DFT results

When CaUO4 (space group R-3m) is calculated with r2SCAN meta-GGA, the calculated energy gap is 2.51 eV.
We ran DFT (PBEsol) on CoZr$_{2}$Ge (space group P2$_{1}$/m) and found that its average DOS within approximately ±0.2 eV of the Fermi level is 0.948 states/eV per atom.
When the (001) surface of Tl2RuCl2Br4 (space group C2/m) (5.8 Å film) is calculated with BLYP+SOC, the average DOS within approximately ±0.2 eV of the Fermi level is 0.593 states/eV per atom, the largest single-site spin moment (m$_{max}$) is 1.347 μB and the magnitude of the largest atomic orbital magnetic moment is 0.199 μB.
We ran DFT (PBEsol) on the (0001) surface of Pd$_{6}$La$_{2}$B (space group P$\bar{3}$m1) (slab thickness = 15.9 Å) and found that its E$_{vac}$ − E$_{F}$ is 3.94 eV.
We ran DFT (PBEsol) on YRhPt (space group Imma) (remark: doubtful: it relaxed to a cell whose proportions differ from the given one's by over 8%) and found that its average DOS within approximately ±0.4 eV of the Fermi level is 0.741 states/eV per atom.
We ran PET-OMat-S (machine-learned potential) on ScLi$_{2}$KSb$_{2}$ (space group C2/m) and found that its shear modulus (VRH average) is 17.49 GPa, its E$_{VRH}$ is 42.78 GPa, its Hill-averaged Poisson ratio is 0.223, its polycrystalline longitudinal sound velocity is 3.676 km s⁻¹, its transverse elastic wave velocity in the polycrystal is 2.195 km s⁻¹ and its Θ$_{D}$ (elastic) is 244.0 K.
When the (101) surface of RuYSb$_{2}$ (space group P4/nmm) (slab thickness = 11.8 Å) is calculated with SOGGA, the E$_{vac}$ − E$_{F}$ is 4.32 eV.
When Cd substituting for Cu in Cu2In2S3Te (space group C2) (1 in 8) is calculated with mBEEF (remark: doubtful: it includes the strain energy of another functional's geometry), the substitution energy is 0.42 eV.
When the (010) surface of LAO (space group C2/c) (slab thickness = 9.8 Å) is calculated with revTPSS, the calculated energy gap is 3.08 eV. When bulk LaAlO3 (perovskite, R-3c) is measured, the band gap is 5.6 eV.
When SnPd$_{7}$Ge$_{2}$ (space group I4/mmm) is calculated with PET-MAD-S 1.6 (machine-learned potential), the second-order elastic constant C$_{44}$ is 55.72 GPa, the Hill-averaged Poisson ratio is 0.339, the polycrystalline longitudinal sound velocity is 4.499 km s⁻¹, the transverse elastic wave velocity in the polycrystal is 2.218 km s⁻¹ and the Θ$_{D}$ (elastic) is 293.2 K.
When a Zr$_{Y}$ center in YHOS (space group P2$_{1}$/m) (1 in every 8 substituted) is calculated with PET-OMat-S (machine-learned potential), the substitution energy is 1.53 eV.
We ran HSE06 hybrid DFT on a neutral Al$_{Fe}$ center in Al$_{2}$Fe (space group Fd$\bar{3}$m) (simulation box of 24 atoms) and found that its average DOS within approximately ±0.4 eV of the Fermi level is 0.362 states/eV per atom.
When the (001) surface of TiHfGe (space group I4/mmm) (slab thickness = 22.1 Å) is calculated with r2SCAN meta-GGA, the calculated energy gap is 0.00 eV.
We ran MS-PBEl on a neutral Ni-on-Cu antisite (next to 8 Al, 3 Cu and 3 Ni) in CoNi2Cu3Al6 (space group Cmmm) (24-atom cell) and found that its average DOS within approximately ±0.4 eV of the Fermi level is 0.306 states/eV per atom, its spin polarization near the Fermi level is -8.38 %, its net spin magnetization integrated over the cell is 1.846 μB and its largest single-site spin moment (m$_{max}$) is 0.963 μB.
When a Bi$_{Sc}$ center (14-fold site) in Sc$_{3}$GeN (space group Cmcm) (1 in every 18 substituted) is calculated with MACE-MPA-0 (machine-learned potential), the substitution energy is 2.71 eV.
When a neutral Nb$_{i}$ center in Nb$_{2}$LiNaSe$_{4}$ (space group P$\bar{3}$m1) (pure-element reservoirs, 32-atom supercell) is calculated with MS-PBEl (remark: doubtful: it includes the strain energy of another functional's geometry), the energy of formation is 4.34 eV.
We ran rVV10+U on the (010) surface of UNa$_{2}$O$_{3}$ (space group C2/m) (slab thickness = 5.1 Å) and found that its magnetic moment per atom is 0.33 μB per atom.
We ran DFT (PBEsol) on cubic Laves phase lanthanum dialuminide and found that its average DOS within approximately ±0.4 eV of the Fermi level is 0.631 states/eV per atom.
We ran DFT-LDA on PbMgSe$_{2}$ (space group R3m) (remark: doubtful) and found that its electron effective mass is 0.33 m0.
We ran MACE-MPA-0 (machine-learned potential) on Zr substituting for Ti in Ti2CrCo (space group Fm-3m) (1 in 16) and found that its substitution energy is 0.65 eV.
We ran r2SCAN meta-GGA on the (001) surface of PtSrGe (space group P2$_{1}$3) (slab thickness = 13.2 Å) and found that its average nearest-neighbour interatomic distance is 2.633 Å, its slab thickness between the outermost nuclei is 11.45 Å and its minimum interatomic distance is 2.371 Å.
When the (110) surface of Zn$_{2}$PtCo (space group Fm$\bar{3}$m) (slab thickness = 4.2 Å) is calculated with LDA+SOC, the average DOS within approximately ±0.2 eV of the Fermi level is 1.406 states/eV per atom, the largest single-site spin moment (m$_{max}$) is 1.205 μB and the magnitude of the largest atomic orbital magnetic moment is 0.152 μB.
When MoV$_{8}$Ta (space group C2/m) is calculated with DFT (PBEsol), the average DOS within approximately ±0.4 eV of the Fermi level is 1.397 states/eV per atom and the formation energy referenced to the C2/m phases of V$_{9}$Mo and Ta$_{9}$Mo is 20.70 meV atom⁻¹.
We ran DFT-LDA on a neutral V$_{Al}$ center in Al$_{2}$NaKSi$_{2}$ (space group P4mm) (simulation box of 48 atoms) and found that its calculated E$_{LUMO}$ − E$_{HOMO}$ is 0.000 eV.
We ran DFT (PBEsol) on a neutral Mn$_{Si}$ center in Al$_{3}$MnZr$_{3}$Si$_{2}$ (space group P$\bar{6}$2m) (pure-element reservoirs, 27-atom supercell) and found that its energy of formation is 1.85 eV.
We ran PBEsol+DMFT on Mn3TeO8 (space group C2/m) (remark: not the ground state) and found that its largest long-lived d-shell local moment in the paramagnetic state is 3.828 μB and its highest instantaneous on-site magnetic moment of the d electrons is 3.921 μB.
When Ag2Au7Cu (space group Pm) is calculated with HISS, the calculated energy gap is 0.00 eV.
When Al$_{2}$GaP$_{2}$Sb (space group I$\bar{4}$m2) is calculated with r2SCAN+SOC, the electron effective mass is 0.35 m0.
We ran HISS on the (0001) surface of Pt3Pd (space group P63/mmc) (4.6 Å film) (remark: doubtful) and found that its E$_{vac}$ − E$_{F}$ is 5.57 eV.
When the (100) surface of Rh$_{2}$ThB$_{2}$C (space group I4/mmm) (slab thickness = 5.8 Å) is calculated with r2SCAN meta-GGA, the surface formation energy is 2.33 J/m^2.
We ran r2SCAN meta-GGA on Hg substituting for Al in Al2C (space group P63/mmc) (1 in 36) and found that its substitution energy is 2.31 eV.
When Mo$_{3}$TaGe$_{7}$Si (space group Pm) is calculated with HSEsol, the average DOS within approximately ±0.4 eV of the Fermi level is 0.175 states/eV per atom.